ordered Sn0.5Si0.5SSe (C2), ε_biax = +3% in the (001) plane / CHGNet 0.3.0 (machine-learned potential) / volume: 28.4 Å³ per atom
CaB6 (Pm-3m), ε_biax = +2.4% in the (110) plane / r2SCAN+rVV10 / energy relative to the unstrained cell: 10.53 meV/atom / mean in-plane stress, positive in tension: 6.717 GPa
rocksalt ScAs (Fm-3m) / PW91 / density of states within about 0.2 eV of the Fermi level: 0.135 states/eV per atom
AlScO3 (P3m1) / DFT (PBEsol) / formation energy: -3.21 eV per atom
MoRe (Cmm2), pressurized to 3 GPa / DFT (PBE) / lattice constant a: 3.126 Å / lattice constant b: 4.412 Å / lattice constant c: 13.28 Å / density: 15.35 g/cm³ / mean distance to the nearest neighbour: 2.700 Å / shortest distance from Mo to its first shell of neighbours: 2.704 Å
MoReSe4 (P-6m2) / rev-vdW-DF2 / density of states within about 0.2 eV of the Fermi level: 0.595 states/eV per atom / spin polarisation near the Fermi level: 9.27 % / largest spin moment on one atom: 0.281 μB
AlNO4 (P3121) / HSE06@PBE / calculated smallest direct gap: 7.620 eV
ordered W0.5Mo0.5 (Cmme), ε_biax = -2% in the (010) plane / DFT (PBE) / longest distance from Mo to its first shell of neighbours: 2.763 Å / strain normal to the (010) plane: 1.804 %
21R-SiC (R3m), +1.5% biaxial strain in the (11-20) plane, other dimensions held / GFN1-xTB (tight binding) / electron effective mass: 0.59 electron masses; vs expt.: unstrained SiC (α, P63mc): electron mass 0.6 m_e (averaged effective mass)
Sc2InYN4 (P2/m) / hybrid DFT (HSE06) / calculated band gap: 1.89 eV
TiCo2Be (Fm-3m) / DFT (PBE) / bulk modulus: 191 GPa
ordered In0.125Ga0.875Se0.5S0.5 (Cm) / PBE+D3(BJ) / calculated band gap: 1.07 eV
In2GaP3 (I-4m2) / SCAN / volume: 23.7 Å³ per atom
SnCdO2 (Pm), on the lattice of SnZnO2 / DFT (PBE) / calculated band gap: 0.00 eV
CuZnO2 (P4mm) / DFT (r2SCAN) (remark: doubtful: it includes the strain energy of another functional's geometry) / formation energy: -0.90 eV per atom
MgNiB (P6222) / DFT (PBE) / lattice constant a: 5.044 Å / lattice constant c: 9.244 Å